DFT results

Formula; Case; Theory; Seebeck coefficient at 900 K (doping 1e+18 per cm³) [μV/K]; Seebeck coefficient at 900 K (doping 1e+19 per cm³) [μV/K]; Seebeck coefficient at 900 K (doping 1e+20 per cm³) [μV/K]; Seebeck coefficient at 900 K (doping 1e+21 per cm³) [μV/K]
aragonite-type lanthanum borate; holes; HSE06 with spin–orbit coupling; 797; 598; 400; 201